Calculated properties

Formula  Symmetry  System  Functional  Result
HZO  Pc, monoclinic  Ta_Hf-C_O pair, polar orthorhombic phase, alternating Hf/Zr (001) layers, charge state -3, O site coordinated by 2 Hf (2.13–2.25 Å) and 2 Zr (2.13–2.26 Å)  r2SCAN meta-GGA  Bader charge of O (mean over 2 atoms 2.2 Å from the defect's centre) -1.33 e; Bader charge of Zr (one atom 2.6 Å from the defect's centre) 2.53 e; Bader charge of Hf (one atom 2.6 Å from the defect's centre) 2.52 e; Bader charge of O (mean over 2 atoms 2.7 Å from the defect's centre, the lower in value of 2 sorts there) -1.33 e; Bader charge of O (one atom 2.7 Å from the defect's centre, the higher in value of 2 sorts there) -1.28 e; Bader charge of Zr (one atom 2.8 Å from the defect's centre) 2.54 e
bare Cu(111)  -  O atom (bonded to C and Si; one of 3 alike) of intact adsorbed Si(OEt)4, coverage 0.67 per nm²  r2SCAN on r2SCAN+rVV10 geometries  Bader charge of O (ground state) -1.39 e; Bader charge of O (with the core hole, counting its charge) -0.82 e; adsorbate's gain of Bader electrons with the core hole (which overstates the charge transfer) 0.30; range of the initial-state O 1s shifts over the like atoms (highest less lowest) 0.15 eV